Calculated properties

Ba4SrO5 (I4/m) by rSCAN -> V/N 20.4 Å^3/atom
Hf2Te (C2/m), biaxially strained by +2% in the (001) plane by PET-OMat-S (machine-learned potential) -> V/N 24.8 Å^3/atom
LuMn2Al5 (I4/mmm) by PET-OMat-S (machine-learned potential) -> V/N 15.9 Å^3/atom
LiTlTiF6 (P312) by DFT (r2SCAN) -> V/N 15.6 Å^3/atom
Cu2CdGeS3Se (Cm) by hybrid DFT (HSE06) -> V/N 20.9 Å^3/atom
Sn5Ge6C (Pm) by DFT (r2SCAN) -> V/N 25.4 Å^3/atom
Cu2SiSe4 (I-42m), biaxially strained by +2.4% in the (110) plane by SevenNet-0 (machine-learned potential) -> V/N 23.4 Å^3/atom
Ni5GaP (P4/mmm), biaxially strained by -0.8% in the (100) plane by HSE12 -> V/N 11.1 Å^3/atom